Computed values

With PBE+D3(BJ), we obtain for a two-dimensional crystal of Br3Sb (R-3) (3 layers) a cleavage energy E_cl of 0.19 J/m2. With PBE+D3, we obtain for a sheet of As (Cmce) (1 layer) a cleavage energy E_cl of 0.44 J/m2. With DFT (LDA), we obtain for a two-dimensional crystal of S2W (P6_3/mmc) (2 layers) a cleavage energy E_cl of 0.34 J/m2. Calculations on a two-dimensional crystal of Bi2InSbTe6 (Cm) (2 layers) with r2SCAN+D3(BJ) yield a cleavage energy E_cl of 0.32 J/m2. Calculations on a sheet of 2H-WSSe (P63mc) (1 layer) with PET-OMat-S+D3(BJ) (machine-learned potential) yield a cleavage energy E_cl of 0.56 J/m2. With PBE+D3(BJ), we obtain for a two-dimensional crystal of tetradymite-type Sb2SeTe2 (1 layer) a cleavage energy E_cl of 0.46 J/m2. Calculations on a sheet of WCrO6 (P4/n) (1 layer) with rev-vdW-DF2 yield a cleavage energy E_cl of 0.43 J/m2. With PBE+D3(BJ), we obtain for a two-dimensional crystal of beta-GaS (2 layers) a cleavage energy E_cl of 0.30 J/m2.